Calculated properties

TaMoN (space group P4/nmm), neutral Mo vacancy, Mo-rich by r2SCAN meta-GGA (remark: ends as Ta on Mo's site beside a vacancy of Ta) => formation energy 2.11 eV
Zr₅GeSb₃ (space group P6₃/mcm), neutral V_{Sb}, Sb-rich by r2SCAN meta-GGA (remark: ends as Ge on Sb's site beside a vacancy of Ge) => formation energy 1.21 eV
wurtzite-stannite ZnCu₂SiS₄, neutral V_{Si}, Si-rich by r2SCAN meta-GGA (remark: ends as Cu on Si's site beside a vacancy of Cu) => formation energy 3.27 eV
half-Heusler SnCoTa, neutral V_{Sn}, Sn-rich by r2SCAN meta-GGA (remark: ends as Ta on Sn's site beside a vacancy of Ta) => formation energy 5.31 eV